Compound & Symmetry & System & Functional & Remark & Result \\
\hline
4H-silicon carbide & P6$_3$mc, no. 186 & Mo in an interstitial position & hybrid DFT (HSE06) & a lower state may be missing; this method missed its lab check on levels & emission bandwidth at 300 K for hole capture by a center of charge 0 0.45 eV \\
monoclinic tungsten(VI) oxide & P2$_1$/c, no. 14 & B in an interstitial position, atoms exchanged with reservoirs of the pure elements & hybrid DFT (HSE06) & a lower state may be missing; not checked against measurements & E$_{form}$ (E$_F$ at midgap) -5.92 eV; equilibrium charge state for a mid-gap Fermi level 3 e; E$_{form}$ at the VBM (q = +3) -10.58 eV; E$_{form}$ at the VBM (q = +1) -5.45 eV \\
non-crystalline HfO$_2$ with 6.7 surface OH groups per square nanometer & - & tetrakis(dimethylamido)hafnium adsorbed on a full inhibitor layer of pivalic acid (bound by tBuCOOH + OH* → C5H9O2* + H2O; 3.3 per nm²), less one molecule per cell,, 1.19 nm² of surface per supercell & transition-state theory on HSE06-D3(BJ)//r²SCAN+rVV10 & not checked against measurements; one patch of a glass that a learned potential made; with estimated vibrations & Arrhenius activation energy of molecular desorption at 250 °C 1.02 eV; log10(k$_{des}$/s⁻¹) for molecular desorption at 150 °C 6.9; log10(k$_{des}$/s⁻¹) for molecular desorption at 250 °C 9.2; log10(k$_{des}$/s⁻¹) for molecular desorption at 350 °C 10.8 \\
HF-facilitated water attack on cluster-modeled SiO$_2$ (Si(OSiH$_3$)$_2$F-OSiH$_3$) with Si-O bond rupture in an aqueous medium & - & extra explicit waters: 3, etchant: 1 M, mechanism: associative, path: alternative to the lowest found & ωB97M-V/C-PCM//B3LYP-D4 & this method missed its lab check & activation free energy at 25 °C (largest rise from the reactants or any earlier minimum) 82.4 kJ mol⁻¹ \\
clean tungsten (110) surface & - & HfI4 adsorbed on a full inhibitor layer of acetic acid (bound by AcOH → C2H3O2* + ½ H2; 7.4 per nm²), 1.48 nm² periodic slab, gas held at 10 Pa & transition-state theory on r²SCAN+rVV10 & not checked against measurements; with estimated vibrations & log10 of the equilibrium site occupancy (fraction of sites) by the intact molecule at 250 °C, neglecting reactions -10.0 \\
bare Ru(0001) & - & Ti atom (in Cl3Ti; bonded to 3 Cl, and to Ru of the surface) of the adsorbed product of the step TiCl4 → TiCl3* + Cl*, coverage 0.99 per nm² & r²SCAN+rVV10 & the product may have lower forms & smallest bonded Ti–Cl distance 2.33 angstrom; d$_{max}$(Ti–Cl) 2.38 angstrom; d(Ti–Ru_surf) 2.17 angstrom; height h above the top non-H atom of the adsorbate-free slab 2.1 angstrom \\
COOH(ads) on NiAl(110) with Al/Ni termination & - & - & RPBE//rev-vdW-DF2 & the same calculation in rev-vdW-DF2 missed its lab check & formation energy relative to H$_2$O(g), CH$_4$(g) and H$_2$(g) 2.17 eV \\
the reaction CH3CCH* → CH3CC* + H* on Al/Co-terminated CoAl(110) & - & - & r²SCAN+rVV10//rev-vdW-DF2 & not checked against measurements; the slab's lower magnetic state isn't used & ΔE of reaction with adsorbates at infinite separation 0.15 eV \\
Si3N4 & P63/m & β-Si3N4-type structure, in shear on (01-10) along [2-1-10], other stresses relaxed & DFT (r2SCAN) & - & minimum phonon frequency over q-points commensurate with a small supercell at a shear strain of 19.2% (excluding acoustic modes at Γ, imaginary given as negative) 4.17 THz \\
amorphous In-Ga-Zn oxide (In:Ga:Zn = 3:1:1) & - & Zn atom (bonded to 4 O; 2.37 Å from the defect) at interstitial H (charge -1; as a hydroxyl; nearest metals Zn at 2.3 Å, Zn at 2.4 Å, Ga at 2.5 Å, Ga at 2.6 Å and In at 2.6 Å) & LAK on r²SCAN geometries & such values missed their lab check; a learned potential made the glass; it may ionize in a larger cell; metals trap two of the electrons, and in HSE06 such forms are almost never as stable as charge +1 & electric quadrupole interaction constant C_Q(⁶⁷Zn) 33.7 MHz \\
wet-etch step in which HF in water breaks the Si-O bond of the SiO$_2$ cluster model Si(OSiH$_3$)$_2$(OH)-OSiH$_3$ & - & microsolvated by 3 extra waters, 1 mol/L etchant, associative route & ωB97M-V/SMD//B3LYP-D4 & this method missed its lab check & electronic energy change from the isolated reactants to the product complex -45.0 kJ mol⁻¹ \\
monoclinic NiBi$_2$ & C2/m, no. 12 & r2SCAN-optimized geometry with lattice parameters b < c < a & DFT (r2SCAN) & - & ⟨v$_F$⟩ 6.16 ×10⁵ m/s \\
underdense amorphous InGaZnO$_4$ of density 5.24 g/cm³ & - & O atom (neighbours Zn at 1.85 Å (which has 3 O), Ga at 1.90 Å (5 O), Ga at 1.95 Å (4 O); 3.53 Å from the defect) at an O vacancy (charge 0; the missing O was bonded to 1 In, 1 Ga and 1 Zn; nearest metals Ga at 1.5 Å, In at 1.9 Å, Zn at 3.0 Å, Zn at 3.4 Å and Zn at 3.7 Å) & HSE06 on r²SCAN geometries & such values missed their lab check; a learned potential made the glass & ¹⁷O NMR quadrupolar coupling parameter C_Q 6.03 MHz; EFG tensor asymmetry 0.11 \\
cubic scandium trialuminide & Pm-3m, no. 221 & niobium on an aluminum site at a coherent twin boundary (CTB) on (111), reflection twin & r²SCAN (VASP) & not checked against measurements; the reference site may not be converged & E$_{seg}$ at the site nearest the fault plane, negative for binding -0.016 eV; minimum segregation energy among sites near the fault, negative if attractive -0.071 eV; change in the fault energy per 1% of sites (of the Al sites, estimated for a dilute random solution) -4.7 mJ/m² \\
aqueous [NbO(OH)3(H2O)2] & - & distorted octahedral, singlet & B3LYP-D4/C-PCM with no outer waters & - & niobium–oxo bond distance 1.738 angstrom; shortest Nb–O(hydroxo) bond distance 1.953 angstrom; d$_{max}$(Nb–OH) 1.981 angstrom; shortest niobium–water bond length 2.306 angstrom; length of the longest niobium–water bond 2.452 angstrom \\
the aqueous cleavage of the Ge-H bond of Ge(GeH3)(OH)2-H (a cluster model of germanium) by F⁻ & - & 3 further explicit waters, etchant at 1 mol/L, associative path & PBE0-D3(BJ)/SMD//B3LYP-D4 & this method missed its lab check; the change with temperature is unreliable; ωB97M-V's barriers for Ge and SiGe are far above those from measured etch rates & log10(k$_{Eyring}$/s⁻¹) per bond at 80 °C with 1 mol/L etchant -9.1 \\
gas-phase oxidative addition Rh(EtCp) + SiH2Cl2 → Rh(SiH2Cl)(EtCp)Cl & - & - & collision theory for hard spheres 5 Å across & not checked against measurements; no saddle was found, and the real rate may be far lower; needs a change of spin, so may be far slower; may be far slower at low pressure & upper limit of log10 of the reaction rate constant in cm³ per molecule per second (S = 1 pathway, 100 °C, P → ∞) -9.6; upper limit of log10 of the reaction rate constant in cm³ per molecule per second (S = 1 pathway, 200 °C, P → ∞) -9.5; upper limit of log10 of the reaction rate constant in cm³ per molecule per second (S = 1 pathway, 300 °C, P → ∞) -9.5; upper limit of log10 of the reaction rate constant in cm³ per molecule per second (S = 1 pathway, 400 °C, P → ∞) -9.4 \\
amorphous oxide with a metal composition of In:Ga:Zn = 1:3:6 & - & O atom (bonded to 1 Ga and 2 Zn at 1.80 to 2.13 Å), pristine, quenched model 2 & r²SCAN with semicore states & such values missed their lab check; a learned potential made the glass & ¹⁷O NMR quadrupolar coupling parameter C_Q 3.76 MHz \\
vacancy of W in free-standing monolayer WSSe (Janus 2H) & - & - & hybrid DFT (HSE06) & a charge is only barely stable; such values missed their lab check & (0/+1) donor level above the valence band 0.08 eV; (0/+1) donor level below the conduction band 2.16 eV; CTL (+1/0) w.r.t. vacuum -5.73 eV; (−2/−1) double acceptor level above the valence band 2.20 eV; (−2/−1) double acceptor level below the conduction band 0.04 eV; CTL (-1/-2) w.r.t. vacuum -3.61 eV \\
aluminum nitride & - & complex of Ge on the Al site and H in an interstitial position, charge 0, atom: N with 3 Al at 1.87 to 1.95 Å and 1 Ge at 1.90 Å, 1.9 Å from the defect & DFT (r2SCAN) & - & ground-state q$_{Bader}$(N) -2.15 e; N Bader charge variation ΔQ with respect to the perfect lattice 0.26 e \\
titanium-doped HfO$_2$, monoclinic P21/c polymorph, 37.5% cation-site doping & - & zero pressure, one Hf$_{20}$Ti$_{12}$O$_{64}$ SQS & hybrid DFT (HSE06) & - & ⟨ε^S⟩, static relative permittivity 23.8; smallest eigenvalue of the static ε$_r$ tensor at zero strain change 17.2; intermediate principal low-frequency dielectric constant at constant strain, ionic plus electronic 23.2; maximum principal value of the clamped static dielectric tensor (constant strain) 30.9 \\
one N atom replacing one O atom in amorphous In-Ga-Zn oxide (In:Ga:Zn atomic ratio 2:1:3) & - & charge +1, as N bonded to an O, with O bonded to Ga at 2.00 Å, Zn at 2.02 Å, and N bonded to Zn at 1.94 Å, Zn at 1.97 Å, In at 2.13 Å & DFT (r2SCAN) & a learned potential made the glass & bond length d(O-N) 1.514 angstrom; wavenumber of the highest harmonic normal mode of the defect in a frozen host 796 cm-1; net Bader charge of that oxygen atom -0.91 e; net Bader charge of that nitrogen atom -0.86 e \\
the gas-phase dissociation n-C4H10 → CH3CHCH2CH3 + H & - & parent molecule: butane & PBE0-D3(BJ)//ωB97X-D3(BJ) & not checked against measurements & bond cleavage energy at 0 K 3.97 eV \\
MnP-type nickel monosilicide & - & (111) surface orientation, in-plane transport direction orthogonal to [1-10], no grain boundaries, purely diffuse surface scattering & r²SCAN + a Boltzmann size-effect model & not checked against measurements; its bulk resistivity comes from a calculation that missed its lab check & resistivity of a 5 nm wide square wire at 295 K 37.6 μΩ·cm; resistivity of a 10 nm wide square wire at 295 K 23.2 μΩ·cm; resistivity of a 20 nm wide square wire at 295 K 16.0 μΩ·cm \\
CF$_4$ on Si$_{0.5}$Ge$_{0.5}$(100)-(2×1):Cl, one Cl on every dimer atom & - & intact molecule, surface coverage 0.82 nm^-2 & RPBE-D3//r²SCAN+rVV10 & not checked against measurements; one random arrangement of the alloy & binding energy to the surface (negative if bound) -0.08 eV \\
gas-phase ion-pair formation e⁻ + Hf(NEt2) → Hf⁺ + NEt2⁻ + e⁻ & - & - & B2GP-PLYP-D3(BJ)//ωB97X-D3(BJ) & not checked against measurements; an atom's spin-orbit lowering may be too small & minimum energy thermochemically required for the reaction at 0 K 9.84 eV \\
zinc-blende InAs & F-43m & interstitial Li, charge +1, no free-carrier scattering, 1e20 defects/cm³, 300 K, relaxation-time approximation & HSE06 (partly with r²SCAN force constants) + T-matrix and Boltzmann transport & the same calculation in r2SCAN missed its lab check on dopants that give free carriers; the defect's scattering is probably a little low & frequency below which phonons carry 50% of the heat 1.1 THz; phonon MFP at 50% thermal conductivity accumulation 460 nm \\
polar orthorhombic (Pca21) HfO2 with Gd on 12.5% of the cation sites and compensating vacancies on 3.12% of the O sites & - & (111) film at -2% biaxial strain, one quasi-random Hf28Gd4O62 cell & r²SCAN+rVV10 & not checked against measurements & ⟨ε^S⟩, static relative permittivity 20.8; out-of-plane static dielectric constant at fixed strain 22.0; average ion-clamped dielectric constant ε$_∞$ 4.63; static k value along the long a-axis at fixed strain 18.8; static relative permittivity ε$_r$ along the b axis at constant strain 21.5; ε$_{cc}$(0) at fixed strain, c being the polar axis 22.2 \\
Si3Ge (P-4m2) with P on 0.694% of the Si sites (2.5×10²⁰ cm⁻³) & - & ordered alloy, periodic array of neutral dopants, site beside 4 Si, at the undoped r2SCAN lattice, site symmetry -42m, no spin-orbit coupling & DFT (r2SCAN) & the same calculation in HSE06 missed its lab check; another form is close in energy, and other methods may prefer it & calculated change in the gap between the host-like VBM and CBM on doping -0.002 eV \\
Mn adatom on a free-standing 1T-SnS$_2$ monolayer with a nearest-neighbour S divacancy across the layer, one vacancy in the top and one in the bottom face & - & in its adsorbed configuration & r²SCAN+rVV10 & - & net Bader charge of Mn 0.78 e; Hirshfeld-partitioned spin magnetization on Mn 3.31 Bohr magnetons; net magnetic moment (spin) 3 Bohr magnetons; shortest Mn-S distance 2.26 angstrom; shortest Mn-Sn distance 2.56 angstrom \\
gallium(III) nitride & - & complex of B on the Ga site and P on the N site, charge 0, atom: B with 3 N at 1.64 to 1.65 Å and 1 P at 1.96 Å, part of the defect & PBEsol ΔSCF on r²SCAN geometries & such values missed their lab check, which had only other elements & B 1s core-level binding energy shift relative to substitutional B on the Ga site in charge state 0 -0.70 eV \\
clean Si(001)-(2×1) surface with rebonded SB step edges & - & reaction H2O(g) → OH* + H* (dissociative adsorption) at the two atoms of the upper terrace's last dimer (bare Si and bare Si), slab model with a 4.73 nm² lateral cell & transition-state theory on RPBE//r²SCAN+rVV10 & r2SCAN+rVV10 missed its lab check on barriers; the steps were kept buckled, though a level form with spins is lower in some methods & log10 r (r in s⁻¹ per free site), from the gas phase at 1 Torr and 600 °C 2.5; log10 r (r in s⁻¹ per free site), from the gas phase at 1 Torr and 800 °C 2.5; log10 r (r in s⁻¹ per free site), from the gas phase at 1 Torr and 1000 °C 2.6; base-10 logarithm of the rate constant (s⁻¹) at 400 °C, with the adsorbed state as the initial state 10.2; base-10 logarithm of the rate constant (s⁻¹) at 600 °C, with the adsorbed state as the initial state 10.8; base-10 logarithm of the rate constant (s⁻¹) at 800 °C, with the adsorbed state as the initial state 11.2 \\